Simulation summary

YC2 (C2/c) was studied in rMS-RPBEl, where its mean density of states in a window of roughly ±0.2 eV centred on E$_F$ equals 0.242 states/eV per atom. Within hybrid DFT (HSE06), InBa (P$\bar{1}$) is found to have a mean density of states in a window of roughly ±0.2 eV centred on E$_F$ of 0.504 states/eV per atom. Within EV93, NiMoNb$_2$Ti$_2$ (P4mm) (+1.5% biaxial strain in the (110) plane) is found to have a mean density of states in a window of roughly ±0.2 eV centred on E$_F$ of 1.055 states/eV per atom. Within DFT (r2SCAN), AlAg (Pm$\bar{3}$m) is found to have a mean density of states in a window of roughly ±0.2 eV centred on E$_F$ of 0.410 states/eV per atom and an average v$_F$ of 8.039 10⁵ m/s. FeCeSi (P4/nmm) (+2.25% biaxial strain in the (001) plane) was studied in DFT-PBEsol (remark: doubtful), where its mean density of states in a window of roughly ±0.2 eV centred on E$_F$ equals 1.824 states/eV per atom. Within LAK, Sc$_4$Sb$_3$Se (Cmmm) is found to have a mean density of states in a window of roughly ±0.2 eV centred on E$_F$ of 0.290 states/eV per atom. Al$_5$NiWTi (P2) (-1.5% uniaxial strain along [010]) was studied in DFT-PBEsol, where its mean density of states in a window of roughly ±0.2 eV centred on E$_F$ equals 0.586 states/eV per atom, its energy relative to the unstrained structure equals 3.238 meV per atom and its uniaxial stress (+ tensile, − compressive) equals -4.704 GPa. A15 PdV$_3$ was studied in WC, where its mean density of states in a window of roughly ±0.2 eV centred on E$_F$ equals 1.621 states/eV per atom.